First-principles data

Calculations on solid Y(diglyme)(hfac)3 (molecular crystal, space group Pna21, 4 formula units per primitive cell, hypothetical packing copied from the Tb analogue) with rev-vdW-DF2 yield an average Y–O bond length of 2.411 Å, a smallest intermolecular F–F separation of 2.71 Å, a shortest intermolecular fluorine–hydrogen contact distance of 2.49 Å and a smallest intermolecular C–C separation of 3.43 Å.